Simulation summary

formula & case & method & remark & result \\
\hline
a free-standing (011) film of 12 cation layers cut from polar orthorhombic (Pca21) ZrO2 & polar axis c, with 1 × (OH⁻ added on the positive face and H⁺ added on the negative face) per 38 Å² cell & r2SCAN on r2SCAN+rVV10 geometries & not checked against measurements; rough, as the bare film leaves this phase & reaction energy ΔE per +/− charge pair deposited on the surfaces of the adsorbate-free slab, with H$_2$O as reactant (negative if downhill) -1.166 eV \\
unsupported 8-cation-layer Hf$_{0.5}$Zr$_{0.5}$O$_2$ (100) slab cleaved from the tetragonal P42/nmc phase & indexed on a 3.6 × 3.6 × 5.2 Å cell, Hf and Zr in alternate planes, with 4 H2O taken up on each face per 37 Å² cell & PBEsol on r2SCAN+rVV10 geometries & the same calculation in r2SCAN+rVV10 missed its lab check; rough, as the bare film leaves this phase & adsorption energy per H$_2$O relative to the bare film (negative if favorable) -1.035 eV \\
Pca2_1 HfO$_2$ (001) slab in vacuum (6 cation layers) & polar axis c, with 1 × (O replaced by 2 F) on each face per 26 Å² cell, faces named by its polarization as cut & r2SCAN on r2SCAN+rVV10 geometries & not checked against measurements; the film left that phase as it relaxed, and what it became depends on the search; rough, as the bare film leaves this phase & E$_{sub}$ per substitution of 2 F for one O on the pristine slab, using HF and producing H$_2$O (negative when energetically favoured) -2.575 eV \\